Computed values

## YCoHfN₃ (space group R3m)
r²SCAN results
computed electronic band gap: 0.36 eV

## Fe₃Co₃C (space group Pbcm)
r²SCAN results
V/N: 10.1 Å3/atom

## Sn₂Ge₂Sb₅ (space group P-3m1)
r2SCAN+rVV10 results
mass per unit volume: 6.15 g/cm3
energy above the convex hull of competing phases: 24 meV/atom
cohesive energy: 3.21 eV atom⁻¹
density of states at the Fermi level: 0.03 per eV per atom

## Ta₂ReSi (space group P4₂/n), (110) surface
r²SCAN results
WF: 4.11 eV